Within detailed balance with unit sticking on r2SCAN+rVV10//rev-vdW-DF2, MoCp(CO)2(NO) adsorbed on Mo(321) (remark: the same calculation in rev-vdW-DF2 missed its lab check on binding energies) is found to have a log₁₀ of the desorption rate coefficient in s⁻¹ at 200 °C of -54.8, a log₁₀ of the desorption rate coefficient in s⁻¹ at 300 °C of -41.6 and a log₁₀ of the desorption rate coefficient in s⁻¹ at 400 °C of -32.3.